Computed values

LiFeSiO4 (#7), neutral vacancy on the oxygen sublattice (V_{O}) (site 2 of 4), supercell of 28 atoms by r²SCAN => total magnetization of the cell 20 μB, maximum local spin moment 3.892 μB
Ca2NH (#227), neutral vacancy on the calcium sublattice (V_{Ca}), supercell of 32 atoms by PBEsol+SOC => total magnetization of the cell 2 μB, maximum local spin moment 0.376 μB, largest single-atom μ_orb (magnitude) 0.001 μB
CsCd4P3 (#123), germanium replacing phosphorus (Ge_{P}) (4-fold site), 1-in-12 replacement by r²SCAN (remark: doubtful) => total magnetization of the cell 0.407 μB, maximum local spin moment 0.096 μB
K2NaGaI4 (#10), selenium replacing iodine (Se_{I}) (next to 2 Ga, 3 K and 1 Na), 25% Se doping by LDA (remark: doubtful) => total magnetization of the cell 0.197 μB, maximum local spin moment 0.052 μB
Rb2CuVS4 (#70), tin replacing vanadium (Sn_{V}), 1-in-4 replacement by r²SCAN => total magnetization of the cell 0.997 μB, maximum local spin moment 0.182 μB
wurtzite-stannite MgCu2SiSe4, tungsten replacing silicon (W_{Si}), 25% W doping by r²SCAN => total magnetization of the cell 2 μB, maximum local spin moment 1.243 μB
Ni2Mo3O8 (#186), silicon replacing oxygen (Si_{O}) (next to 2 Mo and 2 Ni), 1-in-16 replacement by r2SCAN-L (remark: doubtful: the moment doesn't fit the electron count, so bands are partly filled on this k-mesh) => total magnetization of the cell 7.795 μB, maximum local spin moment 1.609 μB
wolframite-type MgWO4 (P2/c), As substituting for W, 1 in 8 by SOGGA11 => total magnetization of the cell 1 μB, maximum local spin moment 0.337 μB
Ag2Cr3TaS8 (P2/m), neutral H interstitial, 28-atom cell by GGA-PBEsol (remark: not the ground state) => total magnetization of the cell 18.93 μB, maximum local spin moment 2.704 μB
ZnVF5 (#15), oxygen replacing fluorine (O_{F}) (site 1 of 3), 5% O doping by r2SCAN+D3(BJ)-ATM => total magnetization of the cell 7 μB, maximum local spin moment 1.629 μB
Cu2Ti3O8 (#12), neutral vacancy on the titanium sublattice (V_{Ti}) (site 2 of 2), supercell of 26 atoms by r²SCAN (remark: not the ground state) => total magnetization of the cell 4 μB, maximum local spin moment 0.924 μB
Cu2HgSiS4 (#31), ruthenium replacing copper (Ru_{Cu}), 1-in-8 replacement by vdW-DF-cx => total magnetization of the cell 3.002 μB, maximum local spin moment 1.927 μB
Mg2HfO4 (#227), neutral vacancy on the magnesium sublattice (V_{Mg}), supercell of 28 atoms by GGA-PBEsol => total magnetization of the cell 2 μB, maximum local spin moment 0.275 μB
alpha-B, substitutional chromium atom (Cr_{B}) (7-fold site), 1-in-48 replacement by TASK => total magnetization of the cell 3 μB, maximum local spin moment 2.728 μB
CaAl2S2Se2 (#66), neutral aluminum interstitial (Al_{i}), supercell of 56 atoms by MVS => total magnetization of the cell 0.994 μB, maximum local spin moment 0.114 μB
kesterite-type Cu2ZnSnS4, beryllium replacing tin (Be_{Sn}), 1-in-4 replacement by r2SCAN+D3(BJ)-ATM (remark: doubtful: the moment doesn't fit the electron count, so bands are partly filled on this k-mesh) => total magnetization of the cell 0.803 μB, maximum local spin moment 0.099 μB
cubic BaZrO3, phosphorus replacing oxygen (P_{O}), 4.17% P doping by B3PW91 => total magnetization of the cell 1 μB, maximum local spin moment 0.330 μB
ScCu2O4 (#15), zirconium replacing scandium (Zr_{Sc}), 1-in-4 replacement by HSE => total magnetization of the cell 5 μB, maximum local spin moment 0.682 μB
SrCaMo2O8 (#119), neutral strontium interstitial (Sr_{i}), supercell of 36 atoms by r²SCAN => total magnetization of the cell 0.000 μB
ordered FrCl0.25Br0.75 (#221), neutral bromine interstitial (Br_{i}), supercell of 32 atoms by r²SCAN => total magnetization of the cell 1 μB, maximum local spin moment 0.444 μB
SiO2 (#5), vanadium replacing silicon (site 4 of 4), 12.5% V doping by r²SCAN => total magnetization of the cell 1 μB, maximum local spin moment 0.792 μB
Ga3VO7 (#160), cadmium replacing gallium (Cd_{Ga}), 1-in-9 replacement by WC => total magnetization of the cell 1 μB, maximum local spin moment 0.135 μB
VTaO4 (P2/c), neutral O interstitial, 24-atom cell by MS-PBEl => total magnetization of the cell 6 μB, maximum local spin moment 1.766 μB
atokite (Pd3Sn), chromium replacing tin (Cr_{Sn}), 1-in-8 replacement by optB88-vdW (remark: doubtful: the moment doesn't fit the electron count, so bands are partly filled on this k-mesh) => total magnetization of the cell 3.474 μB, maximum local spin moment 3.143 μB